DFT results

According to rev-vdW-DF2, SiHOC(CH3)(CHC(CH3)(O))* → acac* + SiH* on Ir(100) (acac: acetylacetonate) (remark: not checked against measurements) has a ΔE_rxn (species adsorbed separately) of -0.55 eV.
According to DFT (r2SCAN), the O_i defect in HfB2 (P6/mmm) (ground-state site, O–B coordination number 1, oxygen uptake from H2O with H2 evolution) (remark: not checked against measurements) has a solution energy E_sol excluding zero-point energy of 4.34 eV and a solution energy E_sol including zero-point energy of 4.17 eV.
At the DFT-PBEsol level, random substitution of tungsten by niobium in W (Im-3m) (defect-to-lattice-site ratio 6.0:100) shows a ρ_calc of 19.0 g/cm3 and a ΔV/V0 vs. the defect-free crystal with equal site count (uncertainty ≥ 0.5 percentage points) of 0.6 %.
According to DFT (r2SCAN), a Zn atom (bonded to 4 O; 2.95 Å from the defect) at an O vacancy with one H 3.2 Å away (charge -1; as H on metal; the missing O was bonded to 2 In, 1 Ga and 1 Zn; the metals nearest to the vacant site are Ga at 1.5 Å, In at 1.9 Å, In at 2.1 Å, Ga at 3.7 Å and In at 3.8 Å) in amorphous mixed oxide of indium, gallium and zinc in the atomic proportions 4:1:1 (remark: such values missed their lab check; a learned potential made the glass; it may ionize in a larger cell; metals trap two of the electrons, and in HSE06 such forms are almost never as stable as charge +1; includes a lasting rearrangement of the glass; the sign means little, as η is near 1) has a ⁶⁷Zn C_Q of -17.5 MHz and an EFG asymmetry parameter η of 0.94.
According to RPBE//rev-vdW-DF2, acac dissociation from adsorbed Al(acac)(CH3)2 to Al(CH3)2* + acac* on Cu(111) (acac: acetylacetonate) (remark: DFT didn't follow the whole path) has a transition-state energy referenced to the vapour-phase reactant of 2.44 eV.
According to r2SCAN on r2SCAN+rVV10 geometries, a surface O atom (bonded to Hf, and to V of the adsorbate; 0.1 Å above the adsorbate-free surface's top heavy atom) beside the adsorbed product of the step O-H* + VOCl3 → O-VOCl2* + HCl on (-111)-oriented monoclinic HfO2 after surface hydroxylation (2.3 × 10¹⁴ terminal and 2.3 × 10¹⁴ bridging OH groups/cm²) (at a coverage of 0.76/nm²) (remark: the product may have lower forms) has an atoms-in-molecules (AIM) charge on O in the ground state of -0.99 e and a final-state partial charge on O from Bader analysis, including the charge of the core hole of -0.66 e.
According to harmonic transition-state theory on optB88-vdW//rev-vdW-DF2, the surface reaction CoH(PF3)4(ads) → Co(PF3)4(ads) + H(ads) on Co/Si-terminated CoSi(100) initially covered with N(CH3)2 at 2.6 per nm² (periodic surface cell of 1.56 square nanometres) (remark: the same calculation in rev-vdW-DF2 missed its lab check on clean surfaces' barriers; may be too fast, as any rise to the separated fragments isn't counted) has a log₁₀ of the reaction probability per gas-surface collision at 300 °C, without blocking by the layer of -0.4.
At the optB88-vdW//rev-vdW-DF2 level, the reaction SiH3CH3* → CH3* + SiH3* on Si-terminated CoSi2(111) precovered with 6.3 CH2CHCH2 per nm² (1.12 nm² cell) (remark: the same calculation in rev-vdW-DF2 missed its lab check on clean surfaces' barriers; the barrier may be too high, as the path starts above the reactants' lowest state; a structure isn't fully relaxed; the surface itself rearranges; the layer rearranges into a higher form than its reference, and a lower one may exist; the search may have missed a lower arrangement of the layer; the barrier may be too low, as DFT didn't follow the whole path) shows a transition-state energy referenced to the vapour-phase reactant of 2.85 eV.